Compound	System	Method	Remark	0 K thermochemical limit for the reaction [eV]
dissociative attachment process e + SnBr$_3$ → Br + SnBr$_2$⁻ in the gas phase	-	CCSD(T)//ωB97X-D3(BJ)	not checked against measurements	-0.36
electron-induced dipolar dissociation of gaseous AlH(SH) into AlH⁺ and SH⁻	-	B2GP-PLYP-D3(BJ)//ωB97X-D3(BJ)	not checked against measurements	8.57
the gas-phase dissociative ionization e⁻ + GeH2(iBu) → GeH(iBu)⁺ + H + 2 e⁻	-	B2GP-PLYP-D3(BJ)//ωB97X-D3(BJ)	not checked against measurements	10.17
the gas-phase dissociative electron attachment e⁻ + CH2FCN → CH2F⁻ + CN	parent molecule: fluoroacetonitrile	PBE0-D3(BJ)//ωB97X-D3(BJ)	not checked against measurements	5.04